{"formula": "monoclinic ordered Ba0.2Ca0.8Te(110) slab", "sg": "C2/m", "case": "8.6 Å thick layer", "xc": "PBEsol", "ionization energy [eV]": 4.69}
{"formula": "tetragonal O5PV", "sg": "P4/nmm", "case": "two-dimensional crystal, 1 ML", "xc": "HISS", "calculated energy band gap [eV]": 4.12}
{"formula": "monoclinic InS4Sb", "sg": "P2/m", "case": "two-dimensional crystal, 2-layer", "xc": "r2SCAN+rVV10", "mean nearest-neighbour (NN) spacing [angstrom]": 2.533, "thickness between the outermost atoms [angstrom]": 8.924, "average interlayer distance d [angstrom]": 5.943}
{"formula": "gamma-Ti3O5", "sg": "C2/c", "case": "Cr substituting for Ti (site 2 of 2), 1 in 12", "xc": "r²SCAN", "net magnetic moment of the simulation cell (spin only) [μB]": 0.028, "largest on-site spin moment [μB]": 2.471}